## Ca2MgAg4Al3 [P-4m2]
MACE-MPA-0 (machine-learned potential) results
energy of formation: -0.3 eV/atom